Computed values

compound; case; theory; remark; E_t − E_v (+1/0), 4H-SiC [eV]
interstitial C near the interface of SiO2 on 4H-SiC(11-20); 0.7 Å into the 4H-SiC from interface 2, bonded to 1 C + 3 Si at charge +2, bonded to 1 C + 3 Si at charge -2; r²SCAN; "one site in one model; includes a wider rearrangement of the stack; the defect moves or rebonds away from this site; its depth differs with its charge; the same calculation in HSE06 missed its lab check"; 0.94